According to PET-OMAD-S (machine-learned potential), Ga2Al5 (R-3m, no. 166) has a shear modulus (Hill average) of 23.08 GPa, a Young's modulus (Hill average) of 62.70 GPa, an elastic constant C11 of 107.5 GPa, an elastic constant C12 of 56.96 GPa, an elastic constant C13 of 56.32 GPa and an elastic constant C33 of 109.9 GPa.
According to MACE-MPA-0 (machine-learned potential), Co2Ni2HfZrSi4 (C222) has a shear modulus (Hill average) of 89.98 GPa, a Young's modulus (Hill average) of 230.3 GPa, a highest zone-centre vibration of the computed cell of 464.3 cm⁻¹, an energy of mixing from Co4HfZrSi4 and Ni4HfZrSi4 in the Cmmm structure of 11.20 meV/atom, a Poisson's ratio (Hill average) of 0.280 and a longitudinal speed of sound in a polycrystal of 6.250 km/s.
According to DFT-PBEsol, Na3AsSe4 (P-421c, no. 114) has a shear modulus (Hill average) of 7.74 GPa, a Young's modulus (Hill average) of 20.83 GPa, an elastic constant C11 of 38.61 GPa, an elastic constant C12 of 14.65 GPa, an elastic constant C13 of 15.10 GPa and an elastic constant C33 of 35.08 GPa.
According to PET-OMAD-S+D3(BJ) (machine-learned potential), ordered Cd0.75Hg0.25S0.5Se0.5 (Cm, no. 8) has a shear modulus (Hill average) of 13.36 GPa, a Young's modulus (Hill average) of 37.29 GPa, a Poisson's ratio (Hill average) of 0.396, a longitudinal speed of sound in a polycrystal of 3.549 km/s, a transverse speed of sound in a polycrystal of 1.476 km/s and an elastic Debye temperature of 168.4 K.
According to DFT-PBEsol, ZrSn3S8 (R-3m, no. 166) has a shear modulus (Hill average) of 24.41 GPa, a Young's modulus (Hill average) of 60.64 GPa, an elastic constant C11 of 77.95 GPa and an elastic constant C12 of 22.82 GPa.
At the PET-MAD-S 1.6 (machine-learned potential) level, PtIr2Au3 (P4mm, no. 99) shows a shear modulus (Hill average) of 47.56 GPa, a Young's modulus (Hill average) of 130.9 GPa, an elastic constant C11 of 292.6 GPa, an elastic constant C12 of 127.0 GPa, an elastic constant C13 of 136.5 GPa and an elastic constant C33 of 211.4 GPa.
At the vdW-DF level, ZnSnTe2 (P4/mmm, no. 123) shows a shear modulus (Hill average) of 21.04 GPa, a Young's modulus (Hill average) of 53.14 GPa, a Poisson's ratio (Hill average) of 0.263, a longitudinal speed of sound in a polycrystal of 3.351 km/s, a transverse speed of sound in a polycrystal of 1.900 km/s and an elastic Debye temperature of 199.6 K.
According to SevenNet-l3i5 (machine-learned potential), SnSi2Ge3 (Pmn21, no. 31) has a shear modulus (Hill average) of 28.90 GPa, a Young's modulus (Hill average) of 75.63 GPa, a Poisson's ratio (Hill average) of 0.308, a Vickers hardness (empirical estimate) of 4.365 GPa, a longitudinal speed of sound in a polycrystal of 4.819 km/s and a transverse speed of sound in a polycrystal of 2.537 km/s.